{"formula": "CuPt-type InAlP2", "xc": "GGA-PBEsol", "min. optical phonon freq. at Γ (imag. as negative) [cm-1]": 74.88, "mean clamped-ion dielectric constant": 9.495}
{"formula": "PbSiGe2", "sg": "P3m1, #156", "xc": "PET-MAD-S 1.6 (machine-learned potential)", "min. optical phonon freq. at Γ (imag. as negative) [cm-1]": 48.77}
{"formula": "Hg2SSe", "sg": "P-4m2", "xc": "PET-MAD-S 1.6 (machine-learned potential)", "min. optical phonon freq. at Γ (imag. as negative) [cm-1]": 26.10}
{"formula": "GaBAsSb", "sg": "P3m1, #156", "xc": "PET-OMAD-S (machine-learned potential)", "min. optical phonon freq. at Γ (imag. as negative) [cm-1]": 29.28}